{"formula": "N on O's site in amorphous Ga-Zn oxide (Ga:Zn = 1:1)", "case": "at an O site originally bonded to Ga at 1.79 Å, Zn at 1.90 Å, Zn at 1.95 Å, Fermi level at the conduction band minimum, against ½N2 and ½O2", "xc": "r2SCAN meta-GGA", "remark": "a learned potential made the glass; not checked against measurements, and a related check on crystals missed; one site in one model", "formation energy in charge state -1 [eV]": 3.89}
{"formula": "O-site Cl dopant in amorphous InGaZnO (In/Ga/Zn = 2/1/2)", "case": "O site with d(O–Zn) = 1.88 Å, d(O–Ga) = 2.07 Å and d(O–In) = 2.16, 2.34 Å in the defect-free cell, εF at CBM, μ = ½E(Cl2) and ½E(O2)", "xc": "HSE06 (relaxed in HSE06)", "remark": "a learned potential made the glass; not checked against measurements; one site in one model", "formation energy in charge state +1 [eV]": 1.99}
{"formula": "N on O's site in amorphous In-Ga-Zn oxide (In:Ga:Zn = 5:1:3)", "case": "at an O site originally bonded to Zn at 1.90 Å, Zn at 2.10 Å, In at 2.11 Å, In at 2.15 Å, Fermi level at the conduction band minimum, against ½N2 and ½O2", "xc": "HISS", "remark": "a learned potential made the glass; not checked against measurements, and a related check on crystals missed; a single hole may be bound too weakly; one site in one model", "formation energy in charge state 0 [eV]": 4.82}
{"formula": "RhI on Si-terminated RhSi(011) (MnP prototype, axes b < a < c)", "xc": "RPBE//rev-vdW-DF2", "remark": "the same calculation in rev-vdW-DF2 missed its lab check", "formation energy, ΔE_form, using solid Rh, HI gas and H2 gas as references [eV]": -0.95}
{"formula": "Ir(PF3)4/Ir(111) adsorption system", "xc": "RPBE//rev-vdW-DF2", "remark": "the same calculation in rev-vdW-DF2 missed its lab check; some starts fell apart, so it may be short-lived", "E_f (vs. Ir(s), HF(g), PH3(g), H2(g)) [eV]": -4.32}
{"formula": "MoO(OH)Cl2 on Si-terminated Mo5Si3(110)", "xc": "rev-vdW-DF2", "remark": "this method missed its lab check; a bond is so stretched that an adsorbate may be little more than its pieces; some starts fell apart, so it may be short-lived", "E_f (vs. Mo(s), HCl(g), H2O(g), H2(g)) [eV]": -3.85}
{"formula": "cyclo[C(C)CHCHC(CC)CHCH] adsorbed on Ru(0001)", "xc": "rev-vdW-DF2", "remark": "this method missed its lab check", "formation energy w.r.t. CH4(g) + H2(g) [eV]": 8.95}
{"formula": "CH3CH2C(C)O/Mo(321) adsorption system", "xc": "RPBE//rev-vdW-DF2", "remark": "the same calculation in rev-vdW-DF2 missed its lab check", "E_f [CH4(g)/H2O(g)/H2(g) reference] [eV]": 3.19}
{"formula": "substitutional chlorine impurity (Cl_O) in amorphous InGaZnO4 prepared by melt quenching at 270 K/ps", "case": "on O site, pre-defect bond distances to Ga/In/In = 1.82/2.14/2.32 Å, EC − EF = 0, w.r.t. ½Cl2 and ½O2", "xc": "HISS", "remark": "a learned potential made the glass; not checked against measurements; one site in one model; includes a lasting rearrangement of the glass", "formation energy in charge state +1 [eV]": 1.70, "formation energy in charge state -1 [eV]": 2.20}
{"formula": "CH2CHC adsorbed on tetragonal MoSi2(110) with mixed Mo/Si termination", "xc": "RPBE//rev-vdW-DF2", "remark": "the same calculation in rev-vdW-DF2 missed its lab check", "formation energy w.r.t. CH4(g) + H2(g) [eV]": 3.45}
{"formula": "P2 on Al-terminated Al3Ti(110)", "xc": "rev-vdW-DF2", "remark": "this method missed its lab check", "formation energy w.r.t. PH3(g) + H2(g) [eV]": -2.17}
{"formula": "O-site N dopant in amorphous InGaZnO (In/Ga/Zn = 2/2/1)", "case": "on O site, pre-defect bond distances to Ga/In/In = 1.79/2.10/2.12 Å, EC − EF = 0, w.r.t. ½N2 and ½O2", "xc": "DD-PBE0", "remark": "a learned potential made the glass; not checked against measurements, and a related check on crystals missed; a single hole may be bound too weakly; one site in one model", "formation energy in charge state 0 [eV]": 4.56}